First-principles data

formula  symmetry  system  theory  remark  result
(10-10) Sc<sub>3</sub>PtGa<sub>5</sub> surface  P-62m  5.7 Å slab  r²SCAN+SOC  -  D(E) averaged from about 0.2 eV below to about 0.2 eV above E<sub>F</sub> 0.960 states/eV per atom
Bi<sub>2</sub>SeSCl<sub>2</sub>  Pmc2<sub>1</sub>  -  vdW-DF-C09  doubtful: it relaxed to a cell whose proportions differ from the given one's by over 8%  electron band mass 0.36 mₑ
LaBiFe<sub>2</sub>O<sub>6</sub>  R32  -  MACE-MPA-0 (machine-learned potential)  doubtful: the cell and its end members may not have kept one structure  mixing enthalpy with respect to R-3c LaFeO<sub>3</sub> and R-3c BiFeO<sub>3</sub> 16.50 meV per atom
Au<sub>5</sub>AgGa<sub>2</sub>  I4/mcm  neutral V<sub>Ga</sub>, simulation box of 32 atoms  MS-PBEl  -  D(E) averaged from about 0.4 eV below to about 0.4 eV above E<sub>F</sub> 0.262 states/eV per atom
IrFe4Ru4  I4/mmm  -  PBEsol  -  atomic volume 12 Å^3/atom
(001) AgCu surface  Cmmm  6.9 Å slab  r²SCAN  -  nearest-neighbor distance averaged over all atoms 2.544 angstrom; distance between the top and bottom atomic planes of the slab 5.663 angstrom; shortest interatomic distance 2.377 angstrom
ZrTa<sub>2</sub>NbN<sub>4</sub>  P4mm  -  PBEsol  -  lowest zone-center optical phonon frequency (negative if imaginary) 61.36 cm⁻¹
Sc<sub>4</sub>AlN<sub>3</sub>  P6<sub>3</sub>/mmc  -  PBEsol  -  ΔE<sub>f</sub> -1.7 eV/atom
MgAl<sub>4</sub>O<sub>7</sub>  C2/c  Zn<sub>Al</sub> (site 2 of 2), 1 in every 16 substituted  HLE17  -  total magnetic moment per cell 1.001 μB; highest spin magnetic moment among all atomic sites 0.334 μB
(311) Ir<sub>2</sub>Si surface  Fm-3m  11.8 Å slab  PBEsol  -  vacuum work function 5.0 eV
BaWO4  P21/m  (001) surface, 14.6 Å film  HSE06  -  surface energy 0.4 J/m2
In7P4As3  Cm  -  M06-SX  -  theoretical widest DOS gap near the Fermi level E<sub>F</sub> 1.097 eV; theoretical occupied-unoccupied gap 1.097 eV